First-principles data

When orthorhombic NaLiAu₂Ge₂ [Imm2, #44] (+1.6% biaxial strain parallel to (100)) is calculated with r²SCAN, the longest Li bond length in the first coordination shell is 3.680 Å and the ε⊥ (normal to the (100) plane) is -1.748 %.
When orthorhombic AgLiS [Cmcm, #63] (+1% biaxial strain parallel to (010)) is calculated with LDA, the longest Li bond length in the first coordination shell is 2.406 Å and the ε⊥ (normal to the (010) plane) is -0.729 %.
When orthorhombic LiZrNbAg [Pmm2, #25] is calculated with PBE, the longest Li bond length in the first coordination shell is 3.240 Å.
We ran PBEsol on orthorhombic Li₂MnF₄ [Cmmm, #65] (+1% biaxial strain parallel to (001)) and found that its longest Li bond length in the first coordination shell is 1.944 Å and its ε⊥ (normal to the (001) plane) is -0.864 %.
We ran PBEsol on monoclinic Cs₄LiAgV₂O₈ [Cm, #8] (+1.5% uniaxial deformation along [100]) and found that its longest Li bond length in the first coordination shell is 2.056 Å and its mean transverse strain ε_trans is -0.471 %.
We ran PBE on orthorhombic K₄Li₂AsP [Amm2, #38] (+1.5% biaxial strain parallel to (001)) and found that its longest Li bond length in the first coordination shell is 2.491 Å and its ε⊥ (normal to the (001) plane) is -1.030 %.
We ran PBEsol on LiFePO4 [Pnma] (-0.5% biaxial strain in the (001) plane) and found that its longest Li bond length in the first coordination shell is 2.193 Å and its ε⊥ (normal to the (001) plane) is 0.327 %.
We ran PBE on Li2GaAlO4 [C2221] (-2% biaxial strain in the (001) plane) and found that its longest Li bond length in the first coordination shell is 2.041 Å and its ε⊥ (normal to the (001) plane) is 1.751 %.
We ran PBEsol on orthorhombic Li₃Ag₃Sn₂ [Pmm2, #25] (-2% biaxial strain parallel to (001)) and found that its longest Li bond length in the first coordination shell is 2.990 Å and its ε⊥ (normal to the (001) plane) is 1.992 %.
We ran PBEsol on triclinic Li₄TeO₅ [P-1, #2] (-3% biaxial strain parallel to (010)) and found that its longest Li bond length in the first coordination shell is 2.562 Å and its ε⊥ (normal to the (010) plane) is 2.606 %.
We ran PBEsol on monoclinic LiNbO₃ [C2/m, #12] (+0.8% uniaxial deformation along [010]) and found that its longest Li bond length in the first coordination shell is 2.065 Å and its mean transverse strain ε_trans is -0.054 %.
We ran PBEsol on Li4Mg [C2/m] (+1.5% biaxial strain in the (001) plane) and found that its longest Li bond length in the first coordination shell is 3.778 Å and its ε⊥ (normal to the (001) plane) is -0.648 %.